crystal  symmetry  case  method  result
cubic Bi12GeO20  I23  -  DFT-r2SCAN  strongest infrared line wavenumber 302 cm-1; absolute infrared intensity of the most intense band 7939 km/mol; total infrared intensity 33873 km/mol; frequency of the highest polar LO mode 687 cm-1
rhombohedral LaKTe2  R-3m  300 K  r2SCAN+rVV10  cubic anharmonic force as a percentage of the harmonic force at classical thermal displacements 23; percentage share of four-phonon interactions in the scattering of heat-conducting phonons 13; Wigner coherence term as a percentage of total κL 2